Computed values

optB88-vdW//r2SCAN+rVV10 predicts that the reaction Hf(NMe2)4 → C8H23HfN4* + H* (by C-H scission; Hf(NMe2)4 = tetrakis(dimethylamido)hafnium) at a full inhibitor layer of bis(dimethylamino)dimethylsilane (bound by SiMe2(NMe2)2 → SiC4H12N* + C2H6N*; 1.3 per nm²) on clean C54-TiSi$_2$(001) (1.57 nm² cell) (remark: not checked against measurements; a product has no bond to the surface, and might desorb; the slab has a lower form) has an adsorbed-product state energy with respect to the isolated reactants of 0.55 eV.